Calculated properties

In4PAs2Sb in Pm was studied in PBE+D3, where its heat of formation equals -0.20 eV per atom.